Computed values

r²SCAN predicts that oxygen vacancy with incorporated sulfur near the interface between amorphous HfO2 and the amorphous InGa3Zn2O8 beneath it (0.2 Å into the amorphous HfO2 from interface 1) (remark: one site in one model; one charge is only metastable; the glass itself may hold the carrier; the defect moves or rebonds away from this site; includes a wider rearrangement of the stack; the same calculation in HSE06 missed its lab check) has a transition level above valence band of amorphous InGa3Zn2O8 (+4/0) of 1.85 eV.
HSE predicts that near-interfacial N_i defect in an a-Al2O3/a-InGa3Zn2O8 stack (0.7 Å into the amorphous InGa3Zn2O8 from interface 2, bonded to 1 In + 2 O at charge +3, bonded to 1 Ga + 1 O + 2 Zn at charge -1) (remark: one site in one model; includes a wider rearrangement of the stack; not converged with the cell's size; this method missed its lab check) has a transition level above valence band of amorphous InGa3Zn2O8 (+3/+2) of 1.73 eV, a transition level below conduction band of amorphous InGa3Zn2O8 (+3/+2) of 1.13 eV, a transition level above valence band of amorphous Al2O3 (+3/+2) of 1.35 eV and a transition level below conduction band of amorphous Al2O3 (+3/+2) of 4.09 eV.